orthorhombic BaAuGe2 [Cmcm] by r2SCAN meta-GGA -> unit cell dimension a 4.809 Å, lattice parameter b 18.36 Å, cell length c 4.476 Å, mass density 8.062 g/cm³, average nearest-neighbor distance ⟨d_NN⟩ 2.811 Å, shortest interatomic distance 2.603 Å
HfGe3Si2N8 [R3m], neutral Hf-on-Ge antisite, 28-atom cell by HSE06 hybrid DFT -> theoretical width of the largest electronic gap close to E_F 3.064 eV, theoretical HOMO-LUMO gap 3.064 eV
orthorhombic BaLaSi2 [Cmcm], (100)-oriented surface, 9.1 Å thick film by r2SCAN meta-GGA -> density of electronic states g(E) within roughly 0.2 eV on either side of the Fermi level 0.719 states/eV per atom
triclinic Mg2CuAs2O8 [P-1], neutral vacancy on the Mg sublattice, 26-atom supercell by GGA-PBEsol -> total magnetization of the cell 0.000 μB, highest spin moment of any atom 0.000 μB